Calculated properties

Calculations on LaScLu<sub>2</sub>S<sub>6</sub> (space group Pmn2<sub>1</sub>) with DFT-HSE06 yield a theoretical band gap of 3.0 eV.